BrClV in #156
functional: rVV10
remark: not the ground state
elastic constant C44: 8.22 GPa
largest spin moment on one atom: 2.613 μB
Poisson's ratio (Hill average): 0.277

Ga2TeSe in P-6m2
functional: optPBE-vdW
elastic constant C44: 7.53 GPa
Poisson's ratio (Hill average): 0.242

Hg2Zn5S4Se3 in R3m
functional: PET-OMAD-S (machine-learned potential)
elastic constant C44: 21.74 GPa
Poisson's ratio (Hill average): 0.329
longitudinal speed of sound in a polycrystal: 4.048 km/s
transverse speed of sound in a polycrystal: 2.046 km/s
elastic Debye temperature: 243.1 K

Pb2GeSn in R-3m
functional: PET-MAD-S 1.6 (machine-learned potential)
elastic constant C44: 13.26 GPa
Poisson's ratio (Hill average): 0.334
longitudinal speed of sound in a polycrystal: 2.941 km/s
transverse speed of sound in a polycrystal: 1.469 km/s
elastic Debye temperature: 149.6 K

Mg3Cd2ZnSe6 (magnesium cadmium zinc selenide) in #115
functional: PET-OMat-S (machine-learned potential)
elastic constant C44: 23.54 GPa
Poisson's ratio (Hill average): 0.334
longitudinal speed of sound in a polycrystal: 4.043 km/s
transverse speed of sound in a polycrystal: 2.018 km/s
elastic Debye temperature: 223.8 K

TaNb3Mo2C3 (tantalum niobium molybdenum carbide) in #156
functional: PET-MAD-S 1.6 (machine-learned potential)
elastic constant C44: 54.04 GPa
Poisson's ratio (Hill average): 0.341
longitudinal speed of sound in a polycrystal: 6.040 km/s
transverse speed of sound in a polycrystal: 2.967 km/s
elastic Debye temperature: 416.4 K

LiAg3I4 (lithium silver iodide) in #121
functional: PET-OMAD-S (machine-learned potential)
elastic constant C44: 7.61 GPa
Poisson's ratio (Hill average): 0.398
longitudinal speed of sound in a polycrystal: 2.419 km/s
transverse speed of sound in a polycrystal: 0.998 km/s
elastic Debye temperature: 104.5 K

Sr5EuMg2Ag4 in I4/mmm
functional: SevenNet-l3i5 (machine-learned potential)
elastic constant C44: 12.34 GPa
Poisson's ratio (Hill average): 0.283
longitudinal speed of sound in a polycrystal: 2.992 km/s
transverse speed of sound in a polycrystal: 1.645 km/s
elastic Debye temperature: 170.4 K

AsCuTe in #164
functional: PET-OMat-S (machine-learned potential)
elastic constant C44: 19.46 GPa
Poisson's ratio (Hill average): 0.380
longitudinal speed of sound in a polycrystal: 3.636 km/s
transverse speed of sound in a polycrystal: 1.601 km/s
elastic Debye temperature: 182.7 K

MgTiZn6 in P4/mmm
functional: PET-OMat-S (machine-learned potential)
elastic constant C44: 49.10 GPa
Poisson's ratio (Hill average): 0.311
longitudinal speed of sound in a polycrystal: 4.396 km/s
transverse speed of sound in a polycrystal: 2.303 km/s
elastic Debye temperature: 306.1 K

NbPSi in #129
functional: PET-MAD-S 1.6 (machine-learned potential)
elastic constant C44: 50.70 GPa
Poisson's ratio (Hill average): 0.268
longitudinal speed of sound in a polycrystal: 6.929 km/s
transverse speed of sound in a polycrystal: 3.899 km/s
elastic Debye temperature: 521.3 K

calcium trisulfide (CaS3) in #113
functional: PET-OMAD-S (machine-learned potential)
elastic constant C44: 22.25 GPa
highest zone-centre vibration of the computed cell: 458.3 cm⁻¹
Poisson's ratio (Hill average): 0.278
longitudinal speed of sound in a polycrystal: 5.469 km/s
transverse speed of sound in a polycrystal: 3.031 km/s
elastic Debye temperature: 374.6 K

VIrGe in F-43m
functional: HSE
elastic constant C44: 97.04 GPa
Poisson's ratio (Hill average): 0.332
longitudinal speed of sound in a polycrystal: 5.449 km/s
transverse speed of sound in a polycrystal: 2.733 km/s
elastic Debye temperature: 361.4 K

intermetallic TaAg2In in #216
functional: GGA-PBEsol
elastic constant C44: 59.77 GPa
Drude plasma energy (mean over directions): 3.509 eV
resistivity times mean free path, ρλ (mean over directions): 16.75 10⁻¹⁶ Ω m²
Poisson's ratio (Hill average): 0.393

KLiHgS2 (potassium lithium mercury sulfide) in #119
functional: PET-MAD-S 1.6 (machine-learned potential)
elastic constant C44: 3.02 GPa
Poisson's ratio (Hill average): 0.341

ScGaAl2N4 in P3m1
functional: PET-OMat-S (machine-learned potential)
elastic constant C44: 67.86 GPa
Poisson's ratio (Hill average): 0.283
longitudinal speed of sound in a polycrystal: 8.404 km/s
transverse speed of sound in a polycrystal: 4.623 km/s
elastic Debye temperature: 672.2 K

In2GaAl2N5 in I-4m2
functional: PET-MAD-S 1.6 (machine-learned potential)
elastic constant C44: 123.4 GPa
Poisson's ratio (Hill average): 0.281
Vickers hardness (empirical estimate): 13.44 GPa
longitudinal speed of sound in a polycrystal: 7.217 km/s
transverse speed of sound in a polycrystal: 3.981 km/s
elastic Debye temperature: 568.8 K

Si9C in R3m
functional: SevenNet-l3i5 (machine-learned potential)
elastic constant C44: 47.56 GPa
Poisson's ratio (Hill average): 0.287
Vickers hardness (empirical estimate): 7.014 GPa
longitudinal speed of sound in a polycrystal: 8.079 km/s
transverse speed of sound in a polycrystal: 4.415 km/s
elastic Debye temperature: 554.8 K

LiYS2 in I-42d
functional: PET-OMat-S (machine-learned potential)
elastic constant C44: 12.62 GPa
Poisson's ratio (Hill average): 0.396

As3B3BiGa in #156
functional: PET-OMAD-S (machine-learned potential)
elastic constant C44: 51.03 GPa
Poisson's ratio (Hill average): 0.258
longitudinal speed of sound in a polycrystal: 5.286 km/s
transverse speed of sound in a polycrystal: 3.018 km/s
elastic Debye temperature: 385.6 K

SrRuGe3 (strontium ruthenium germanide) in #107
functional: PET-OMat-S (machine-learned potential)
elastic constant C44: 26.44 GPa
Poisson's ratio (Hill average): 0.336
longitudinal speed of sound in a polycrystal: 4.092 km/s
transverse speed of sound in a polycrystal: 2.033 km/s
elastic Debye temperature: 246.7 K

AgIn3As2Se2 in P-4m2
functional: DFT-LDA
elastic constant C44: 26.37 GPa
Poisson's ratio (Hill average): 0.348
longitudinal speed of sound in a polycrystal: 3.871 km/s
transverse speed of sound in a polycrystal: 1.869 km/s
elastic Debye temperature: 209.0 K

SrLaPt2P2 (strontium lanthanum platinum phosphide) in #164
functional: PET-MAD-S 1.6 (machine-learned potential)
elastic constant C44: 33.66 GPa
Poisson's ratio (Hill average): 0.300
longitudinal speed of sound in a polycrystal: 3.847 km/s
transverse speed of sound in a polycrystal: 2.057 km/s
elastic Debye temperature: 245.1 K

Zr4Ga2CN in P-3m1
functional: PET-MAD-S 1.6 (machine-learned potential)
elastic constant C44: 101.8 GPa
Poisson's ratio (Hill average): 0.203
longitudinal speed of sound in a polycrystal: 6.221 km/s
transverse speed of sound in a polycrystal: 3.796 km/s
elastic Debye temperature: 489.6 K